At the rev-vdW-DF2//r2SCAN+rVV10 level, the reaction O-H* + ZnEt2 → O-ZnEt* + C2H6 (first ligand exchange) on Ge(100)-(2×1), with one OH and one H on each dimer, and every OH on the same side of the row (1.28 nm² cell) (remark: not checked against measurements) shows an adsorption energy before reaction (negative if bound) of -0.65 eV, a reaction energy (from the separated reactants to the separated products) of -1.30 eV, a reaction energy (from the separated reactants to the adsorbed products, before desorption) of -1.43 eV and a desorption energy of the gaseous product of 0.12 eV.
At the r2SCAN+rVV10//rev-vdW-DF2 level, the reaction Me-amd* → CH3NC(CH3)NCH2* + H* on Al-terminated NiAl(100) (Me-amd: N,N'-dimethylacetamidinate) (remark: not checked against measurements) shows a reaction energy (each species adsorbed separately) of -0.31 eV.
According to PBEsol on rescaled r2SCAN geometries, S trapped at a vacancy in Ru (P63/mmc) (vacancies in equilibrium, under 1 bar each of H2S and H2, if no compound forms) (remark: not checked against measurements) has a log10 of the solubility in S atoms per host atom (100 °C) of -25.2, a log10 of the solubility in S atoms per host atom (400 °C) of -14.5 and a log10 of the solubility in S atoms per host atom (800 °C) of -9.3.
At the RPBE//rev-vdW-DF2 level, C2H6(ads) → C2H5(ads) + H(ads) on Al/Cu-terminated θ-CuAl2(101) (remark: not checked against measurements) shows a reaction energy (each species adsorbed separately) of 0.40 eV.
At the r2SCAN+rVV10 level, the reaction H2O(g) + C2H5* → OH* + C2H6(g) (exchange with a surface group; the molecule's H atom bonds to the surface group's C atom, and the rest of the molecule stays on the surface) at a surface Ga atom on otherwise H-covered GaN(0001) (H on three top atoms in four, a neighbouring Ga bears H, 1.05 nm² cell) (remark: not checked against measurements) shows an adsorption energy before reaction (negative if bound) of -1.40 eV, a reaction energy (from the separated reactants to the separated products) of -0.55 eV, a reaction energy (from the separated reactants to the adsorbed products, before desorption) of -1.06 eV and a desorption energy of the gaseous product of 0.51 eV.
According to LAK on r2SCAN geometries, an O atom (bonded to 2 In and 1 Ga; 3.42 Å from the defect) at interstitial H (charge +1; as a hydroxyl; nearest metals In at 2.5 Å, In at 2.7 Å, In at 2.9 Å, In at 3.0 Å and In at 3.1 Å) in amorphous In-Ga oxide (In:Ga = 3:1) (remark: such values missed their lab check; a learned potential made the glass) has a quadrupole coupling C_Q of ¹⁷O of 3.94 MHz.
According to r2SCAN, interstitial F in TiB2 (titanium diboride) (P6/mmm) (p(HF) = p(H2) = 1 bar, assuming no compound formation) (remark: not checked against measurements) has a log10 of the solubility in F atoms per host atom (100 °C) of -93.0, a log10 of the solubility in F atoms per host atom (400 °C) of -53.8 and a log10 of the solubility in F atoms per host atom (800 °C) of -35.5.
According to r2SCAN, grain-boundary diffusion of Ga along the Σ11 (113)[1-10] symmetric tilt boundary of fcc Ir (remark: this method missed its lab check) has a migration barrier of the pair of substitutional Ga and a vacancy on Ir sites (along [1-10]) of 1.46 eV and a migration barrier of the pair of substitutional Ga and a vacancy on Ir sites (along [33-2]) of 2.54 eV.
According to PBEsol (partly with r2SCAN force constants) + T-matrix and Boltzmann transport, substitutional C on the O site in beta-gallium sesquioxide (C2/m) (threefold (two tetrahedral Ga neighbors) O site, charge -1, 1 unpaired electron, no free-carrier scattering, 1e20 defects/cm³, 300 K, relaxation-time approximation) (remark: the same calculation in r2SCAN missed its lab check on dopants that give free carriers; the defect's scattering is probably a little low; leaves out scattering by the defect's spin or reorientation) has a phonon frequency (below which 50% of the heat is carried) of 2.1 THz and a phonon mean free path (below which 50% of the heat is carried) of 77 nm.
According to r2SCAN-D4//ωB97X-D3(BJ), the gas-phase dissociative ionization e⁻ + Cu(nacnac)(CNMe) → Cu(CNMe)⁺ + nacnac + 2 e⁻ (CNMe: methyl isocyanide, nacnac: N,N'-dimethyl-2,4-pentanediiminato) (remark: not checked against measurements) has a thermochemical threshold energy at 0 K of 10.22 eV.
According to r2SCAN+rVV10 on rev-vdW-DF2 geometries, an ordered monolayer of the phosphonic acid C6H7O3P (R-PO(OH)2 → RPO3H* + ½ H2, R = phenyl) on adsorbate-free Re(0001) surface (molecules packed at 5.08 per nm², 2 to a cell) (remark: this kind of calculation missed its lab check; such changes were mostly too negative) has a change in work function on coating of -2.82 eV.
At the rev-vdW-DF2 level, SiH3SiHSiH3 on the Si-terminated (112) surface of tetragonal MoSi2 bearing 1.8 C6H6 species per nm² (in-plane cell area 1.65 nm²) shows a net Bader charge on the adsorbate of -0.13 e, a work function change on adsorption of 0.19 eV and a highest harmonic wavenumber of the adsorbate of 2145 cm-1.